With ωB97M-V/SMD//B3LYP-D4 with no outer waters, we obtain for MoOF3(OH)(H2O)⁻ (aq) (spin-1/2, in a distorted octahedral environment) a lowest Mo–F Wiberg bond index of 0.50, a WBI_max(Mo–F) of 0.54, a Wiberg index of the molybdenum–oxo bond of 1.87, a Mo–OH Wiberg bond index of 0.70 and a Mo–OH2 Wiberg bond index of 0.14.